crystal	space group	method	remark	energy of mixing ΔE_mix (reference states: In2GaAlSb4 and In2GaAlAs4, both in space group Pmm2) [meV/atom]
In2GaAlSbAs3	Pmm2	PBEsol	doubtful: it includes the strain energy of another functional's geometry	8.469